Simulation summary

* corundum (Al2O3), pair made of a C-on-O substitution and an Y-on-Al substitution (C_O–Y_Al), charge -1, spin 1/2, about C1 symmetry, nucleus: Y with 5 O at 2.07 to 2.29 Å and 1 C at 2.20 Å, part of the defect, 2.2 Å from the atom with the most spin: r²SCAN on HSE06 geometries (remark: the isotropic part lacks core polarization) ⁸⁹Y Fermi contact coupling a_iso -92.7 MHz, anisotropic ⁸⁹Y hyperfine parameter b (A∥ = a + 2b) -11.5 MHz
* C-type Y2O3, pair made of a N-on-O substitution and a N-on-O substitution (N_O–N_O), charge +2, spin 1, about C2 symmetry, nucleus: Y with 4 O at 2.18 to 2.21 Å and 2 N at 2.36 Å, 2.36 Å from the atom with the most spin: PBEsol on HSE06 geometries (remark: the isotropic part lacks core polarization) ⁸⁹Y Fermi contact coupling a_iso 5.87 MHz, anisotropic ⁸⁹Y hyperfine parameter b (A∥ = a + 2b) -3.46 MHz
* argutite (GeO2), Y-on-Ge substitution (Y_Ge), charge 0, spin 1/2, about Cs symmetry, nucleus: Y with 8 O at 2.05 to 3.02 Å, part of the defect, 2.3 Å from the atom with the most spin: PBEsol on HSE06 geometries (remark: the isotropic part lacks core polarization) ⁸⁹Y Fermi contact coupling a_iso 2.64 MHz, anisotropic ⁸⁹Y hyperfine parameter b (A∥ = a + 2b) 0.09 MHz
* HfZrO4 [Pc], pair made of a W-on-Hf substitution and an Y-on-Hf substitution (W_Hf–Y_Hf), polar orthorhombic phase, Hf and Zr in alternate (001) planes, charge -1, spin 1, about C1 symmetry, nucleus: Y with 7 O at 2.16 to 2.35 Å, part of the defect, 3.51 Å from the atom with the most spin: PBEsol on HSE06 geometries (remark: hardly checked against measurements for such a metal; the isotropic part lacks core polarization) ⁸⁹Y Fermi contact coupling a_iso -2.13 MHz, anisotropic ⁸⁹Y hyperfine parameter b (A∥ = a + 2b) -0.18 MHz